amorphous InGaZnO4 with a low mass density of 4.75 g cm⁻³, In atom (bonded to 5 O at 2.06 to 2.23 Å), defect-free quenched configuration #2 / HSE06 on r2SCAN geometries (remark: such values missed their lab check, which had only other elements; a learned potential made the glass) / quadrupole coupling constant C_Q of ¹¹⁵In: -172 MHz